According to DFT-r2SCAN, LaFeHf2N4 (Cmcm) has a La 5d partial density of states at the Fermi level per eV per La atom of 0.073, a La 4f partial density of states at the Fermi level per eV per La atom of 0.042, a Fe 3d partial density of states at the Fermi level per eV per Fe atom of 0.76, a Hf 5d partial density of states at the Fermi level per eV per Hf atom of 0.11 and a N 2p partial density of states at the Fermi level per eV per N atom of 0.071.
According to DFT-r2SCAN, La2Ir2Sn (C2/c) has a La 5d partial density of states at the Fermi level per eV per La atom of 0.57, a La 4f partial density of states at the Fermi level per eV per La atom of 0.068, an Ir 5d partial density of states at the Fermi level per eV per Ir atom of 0.43, a Sn 5s partial density of states at the Fermi level per eV per Sn atom of 0.029 and a Sn 5p partial density of states at the Fermi level per eV per Sn atom of 0.33.
At the DFT-r2SCAN level, LaAgZn2 (Pnma) shows a La 5d partial density of states at the Fermi level per eV per La atom of 1.48, a La 4f partial density of states at the Fermi level per eV per La atom of 0.13, an Ag 4d partial density of states at the Fermi level per eV per Ag atom of 0.054 and a Zn 3d partial density of states at the Fermi level per eV per Zn atom of 0.011.
According to DFT-r2SCAN, ZrIrGe (Pnma) has a Zr 4d partial density of states at the Fermi level per eV per Zr atom of 0.85, an Ir 5d partial density of states at the Fermi level per eV per Ir atom of 0.58, a Ge 4s partial density of states at the Fermi level per eV per Ge atom of 0.014 and a Ge 4p partial density of states at the Fermi level per eV per Ge atom of 0.21.
According to DFT-r2SCAN, ThPu2C2 (R-3m) has a Th 6d partial density of states at the Fermi level per eV per Th atom of 0.85, a Th 5f partial density of states at the Fermi level per eV per Th atom of 0.21, a Pu 6d partial density of states at the Fermi level per eV per Pu atom of 0.40, a Pu 5f partial density of states at the Fermi level per eV per Pu atom of 2.19 and a C 2p partial density of states at the Fermi level per eV per C atom of 0.14.
At the DFT-r2SCAN level, Ti4Ni5Cu (P4/mmm) shows a Ti 3d partial density of states at the Fermi level per eV per Ti atom of 1.10, a Ni 3d partial density of states at the Fermi level per eV per Ni atom of 0.45 and a Cu 3d partial density of states at the Fermi level per eV per Cu atom of 0.054.
According to DFT-r2SCAN, Ca3Pt2In2 (Pbcm) has a Ca 3d partial density of states at the Fermi level per eV per Ca atom of 0.20, a Pt 5d partial density of states at the Fermi level per eV per Pt atom of 0.12, an In 5s partial density of states at the Fermi level per eV per In atom of 0.022 and an In 5p partial density of states at the Fermi level per eV per In atom of 0.59.
According to DFT-r2SCAN, CrZn3 (Cmcm) has a Cr 3d partial density of states at the Fermi level per eV per Cr atom of 0.62 and a Zn 3d partial density of states at the Fermi level per eV per Zn atom of 0.009.
According to r2SCAN+U, BaW16O42(P2O7)2 (C2/m) has a Ba 5d partial density of states at the Fermi level per eV per Ba atom of 0.002, a W 5d partial density of states at the Fermi level per eV per W atom of 0.42, a P 3p partial density of states at the Fermi level per eV per P atom of 0.003 and an O 2p partial density of states at the Fermi level per eV per O atom of 0.024.
According to DFT-r2SCAN, Nb2Ga3 (Fdd2) has a Nb 4d partial density of states at the Fermi level per eV per Nb atom of 0.91, a Ga 4s partial density of states at the Fermi level per eV per Ga atom of 0.014 and a Ga 4p partial density of states at the Fermi level per eV per Ga atom of 0.12.
According to DFT-r2SCAN, ThNiAs (I41md) has a Th 6d partial density of states at the Fermi level per eV per Th atom of 1.04, a Th 5f partial density of states at the Fermi level per eV per Th atom of 0.20, a Ni 3d partial density of states at the Fermi level per eV per Ni atom of 0.42, an As 4s partial density of states at the Fermi level per eV per As atom of 0.014 and an As 4p partial density of states at the Fermi level per eV per As atom of 0.11.
According to DFT-r2SCAN, Zr4PdPt (P4/mcc) has a Zr 4d partial density of states at the Fermi level per eV per Zr atom of 1.17, a Pd 4d partial density of states at the Fermi level per eV per Pd atom of 0.14 and a Pt 5d partial density of states at the Fermi level per eV per Pt atom of 0.22.
According to DFT-r2SCAN, CrMnPt6 (P-6m2) has a Cr 3d partial density of states at the Fermi level per eV per Cr atom of 1.32, a Mn 3d partial density of states at the Fermi level per eV per Mn atom of 0.28 and a Pt 5d partial density of states at the Fermi level per eV per Pt atom of 1.03.
At the DFT-r2SCAN level, Cu2Au5In (I4/mmm) shows a Cu 3d partial density of states at the Fermi level per eV per Cu atom of 0.092, an Au 5d partial density of states at the Fermi level per eV per Au atom of 0.093, an In 5s partial density of states at the Fermi level per eV per In atom of 0.11 and an In 5p partial density of states at the Fermi level per eV per In atom of 0.44.
According to DFT-r2SCAN, SrZn2Si2 (I4/mmm) has a Sr 4d partial density of states at the Fermi level per eV per Sr atom of 0.14, a Zn 3d partial density of states at the Fermi level per eV per Zn atom of 0.008 and a Si 3p partial density of states at the Fermi level per eV per Si atom of 0.18.
According to DFT-r2SCAN, ThZn4Ga3 (P4/mmm) has a Th 6d partial density of states at the Fermi level per eV per Th atom of 0.25, a Th 5f partial density of states at the Fermi level per eV per Th atom of 0.27, a Zn 3d partial density of states at the Fermi level per eV per Zn atom of 0.008, a Ga 4s partial density of states at the Fermi level per eV per Ga atom of 0.027 and a Ga 4p partial density of states at the Fermi level per eV per Ga atom of 0.19.
At the DFT-r2SCAN level, NiPt4Cu (P4/mmm) shows a Ni 3d partial density of states at the Fermi level per eV per Ni atom of 0.70, a Pt 5d partial density of states at the Fermi level per eV per Pt atom of 0.62 and a Cu 3d partial density of states at the Fermi level per eV per Cu atom of 0.31.
At the r2SCAN+rVV10 level, La5AgTe4 (Immm) shows an Ag 4d partial density of states at the Fermi level per eV per Ag atom of 0.064, a La 5d partial density of states at the Fermi level per eV per La atom of 0.91, a La 4f partial density of states at the Fermi level per eV per La atom of 0.13, a Te 5s partial density of states at the Fermi level per eV per Te atom of 0.006 and a Te 5p partial density of states at the Fermi level per eV per Te atom of 0.067.
At the DFT-r2SCAN level, Ca2AgGa (Amm2) shows a Ca 3d partial density of states at the Fermi level per eV per Ca atom of 0.64, an Ag 4d partial density of states at the Fermi level per eV per Ag atom of 0.055, a Ga 4s partial density of states at the Fermi level per eV per Ga atom of 0.026 and a Ga 4p partial density of states at the Fermi level per eV per Ga atom of 1.20.
According to DFT-r2SCAN, Mg2AlSi2 (P4/mbm) has an Al 3p partial density of states at the Fermi level per eV per Al atom of 0.24 and a Si 3p partial density of states at the Fermi level per eV per Si atom of 0.30.
At the DFT-r2SCAN level, BaNi8As4 (I4/m) shows a Ba 5d partial density of states at the Fermi level per eV per Ba atom of 0.33, a Ni 3d partial density of states at the Fermi level per eV per Ni atom of 0.70, an As 4s partial density of states at the Fermi level per eV per As atom of 0.031 and an As 4p partial density of states at the Fermi level per eV per As atom of 0.42.
According to DFT-r2SCAN, NbB3 (C2/c) has a Nb 4d partial density of states at the Fermi level per eV per Nb atom of 0.59 and a B 2p partial density of states at the Fermi level per eV per B atom of 0.079.
At the DFT-r2SCAN level, LaFeBC (P4/nmm) shows a La 5d partial density of states at the Fermi level per eV per La atom of 0.30, a La 4f partial density of states at the Fermi level per eV per La atom of 0.040, a Fe 3d partial density of states at the Fermi level per eV per Fe atom of 0.52, a B 2p partial density of states at the Fermi level per eV per B atom of 0.13 and a C 2p partial density of states at the Fermi level per eV per C atom of 0.15.
At the DFT-r2SCAN level, Ca8Au2Al (C2/m) shows a Ca 3d partial density of states at the Fermi level per eV per Ca atom of 0.47, an Au 5d partial density of states at the Fermi level per eV per Au atom of 0.027 and an Al 3p partial density of states at the Fermi level per eV per Al atom of 0.73.